First-principles data

1. Ti5MnPt6 (Immm), (001) surface, 11.8 Å film: BEEF-vdW (remark: doubtful) work function 4.5 eV
2. ThCr2Si2-type Rh$_{2}$BaAs$_{2}$: rev-vdW-DF2 density of states within about 0.4 eV of the Fermi level 0.696 states/eV per atom
3. WReSSe3 (Pmn21), sheet, 2 layers: r2SCAN+D3(BJ) (remark: doubtful: the cells may differ in a second way, such as a distortion that only some of them made, so their differences needn't come from the stated change) density of states within about 0.2 eV of the Fermi level 0.450 states/eV per atom
4. ZnLi$_{2}$SiSe$_{2}$Te$_{2}$ (No. 5): WC energy of formation -0.6 eV/atom